Simulation summary

[DFT-PBEsol] SnGe2SiTe2S6 (P1) (remark: doubtful): hole mass (harmonic mean over directions) = 0.963 m_e